Computed values

hexagonal CdTe, Hg-for-Cd substitution (Hg_Cd), sublattice concentration 1/18; optB86b-vdW (remark: doubtful: it includes the strain energy of another functional's geometry); substitution energy: 0.64 eV
ZrVO₄ [C2/m], F-for-O substitution (F_O) (site 2 of 4), F doping level: 12.5%; r2SCAN+D3(BJ); net μ_spin per cell: 3 μB; largest single-site spin moment (m_max): 1.597 μB
ZrTi2InB [P2/m], Hf substituting for Zr, 1 in 6; LDA (remark: doubtful: it includes the strain energy of another functional's geometry); substitution energy: 0.04 eV
Hg₃CdTe₄ [Pc]; PET-MAD-S 1.6+D3(BJ) (machine-learned potential); V/N: 34.8 A^3/atom
Sc₂Mn₃Ge(10-10) slab [P6₃/mmc], 12.7 Å thick film; GGA-PBEsol; mean density of states in a window of roughly ±0.2 eV centred on EF: 0.858 states/eV per atom; electron spin polarization in an energy window around EF: 0.14 %; largest single-site spin moment (m_max): 3.278 μB
CdZn₃S₃Se [P3m1]; r²SCAN; cell parameter a: 3.917 Å; cell parameter along the c axis: 13.06 Å
Zn₂GeO₄ [I-42d]; LDA (remark: doubtful: it includes the strain energy of another functional's geometry); ΔHf: -1.80 eV/atom
YTa3N6 [P21/m], P substituting for N (site 1 of 6), 2.78% P; r²SCAN; cell parameter a: 8.676 Å; b-axis lattice constant: 3.175 Å; cell parameter along the c axis: 8.861 Å; mean dopant-site bond length (CN = 5): 2.595 Å; lattice volume change on a per-atom basis: 2.295 %